Computed values

Technetium substituting for zirconium in monoclinic zirconia (charge +1, spin 1, about C1 symmetry, nucleus: O with 1 Tc at 2.09 Å and 3 Zr at 2.19 to 2.34 Å, 2.09 Å from the atom with the most spin) was studied in HSE06, where its principal ¹⁷O hyperfine value (smallest in size) equals -2.96 MHz, its principal ¹⁷O hyperfine value (middle in size) equals 4.20 MHz, its principal ¹⁷O hyperfine value (largest in size) equals -8.27 MHz and its core-polarization part of the isotropic ¹⁷O hyperfine coupling equals 2.26 MHz.

A complex of nitrogen substituting for oxygen and nitrogen substituting for oxygen in rutile tin dioxide (No. 136) (charge 0, spin 1, about C2h symmetry, nucleus: O with 3 Sn at 2.06 to 2.08 Å, 2.92 Å from the atom with the most spin, mean of 4 alike) was studied in HSE06, where its principal ¹⁷O hyperfine value (smallest in size) equals -0.17 MHz, its principal ¹⁷O hyperfine value (middle in size) equals 0.55 MHz, its principal ¹⁷O hyperfine value (largest in size) equals -5.17 MHz and its core-polarization part of the isotropic ¹⁷O hyperfine coupling equals 1.39 MHz.

Within HSE06, Mg on Al's site next to Y on Al's site in α-Al2O3 (R-3c) (charge 0, spin 1/2, about C1 symmetry, nucleus: O with 3 Al at 1.87 to 1.97 Å and 1 Mg at 2.30 Å, with the most spin) is found to have a principal ¹⁷O hyperfine value (smallest in size) of 46.3 MHz, a principal ¹⁷O hyperfine value (middle in size) of 46.6 MHz, a principal ¹⁷O hyperfine value (largest in size) of -248 MHz and a core-polarization part of the isotropic ¹⁷O hyperfine coupling of 82.6 MHz.

Tungsten substituting for hafnium in HZO (No. 7) (polar orthorhombic phase, Hf and Zr in alternate (001) planes, charge -1, spin 3/2, about C1 symmetry, nucleus: O with 1 Hf at 2.03 Å and 2 Zr at 2.03 to 2.14 Å, 2.8 Å from the atom with the most spin) was studied in HSE06, where its principal ¹⁷O hyperfine value (smallest in size) equals -8.96 MHz, its principal ¹⁷O hyperfine value (middle in size) equals -9.02 MHz, its principal ¹⁷O hyperfine value (largest in size) equals -12.0 MHz and its core-polarization part of the isotropic ¹⁷O hyperfine coupling equals 0.46 MHz.

A complex of titanium substituting for hafnium and barium substituting for hafnium in baddeleyite-type hafnium oxide (charge -1, spin 1/2, about C1 symmetry, nucleus: O with 1 O at 2.04 Å and 3 Hf at 2.11 to 2.23 Å, with the most spin) was studied in HSE06 (remark: this charge is never the stable one), where its principal ¹⁷O hyperfine value (smallest in size) equals 22.1 MHz, its principal ¹⁷O hyperfine value (middle in size) equals 23.3 MHz, its principal ¹⁷O hyperfine value (largest in size) equals -269 MHz and its core-polarization part of the isotropic ¹⁷O hyperfine coupling equals 83.6 MHz.

Within HSE06, iridium substituting for titanium in tetragonal strontium titanate (No. 140) (charge +2, spin 3/2, about C1 symmetry, nucleus: O with 2 Ti at 1.91 to 2.01 Å and 2 Sr at 2.70 to 2.72 Å, 4.31 Å from the atom with the most spin, mean of 6 alike) (remark: some of the distortion may be the host's own) is found to have a principal ¹⁷O hyperfine value (smallest in size) of 0.17 MHz, a principal ¹⁷O hyperfine value (middle in size) of 0.20 MHz, a principal ¹⁷O hyperfine value (largest in size) of -1.36 MHz and a core-polarization part of the isotropic ¹⁷O hyperfine coupling of 0.35 MHz.

Within HSE06, a complex of an oxygen vacancy and nitrogen substituting for oxygen in magnesium oxide (charge +2, spin 1/2, about C2 symmetry, nucleus: O with 6 Mg at 2.09 to 2.12 Å, 3.02 Å from the atom with the most spin, mean of 2 alike) is found to have a principal ¹⁷O hyperfine value (smallest in size) of -0.32 MHz, a principal ¹⁷O hyperfine value (middle in size) of -0.33 MHz, a principal ¹⁷O hyperfine value (largest in size) of -10.3 MHz and a core-polarization part of the isotropic ¹⁷O hyperfine coupling of 2.53 MHz.

Mg on Si's site next to S on O's site in alpha-quartz SiO2 (P3221) (charge -1, spin 1/2, about C1 symmetry, nucleus: O with 2 Si at 1.61 to 1.62 Å, 3.17 Å from the atom with the most spin) was studied in HSE06, where its principal ¹⁷O hyperfine value (smallest in size) equals -8.43 MHz, its principal ¹⁷O hyperfine value (middle in size) equals -8.46 MHz, its principal ¹⁷O hyperfine value (largest in size) equals -16.2 MHz and its core-polarization part of the isotropic ¹⁷O hyperfine coupling equals 1.78 MHz.